When ZrCoPd2 [P3m1, #156] is calculated with r2SCAN, the average volume per atom is 15.0 A^3/atom.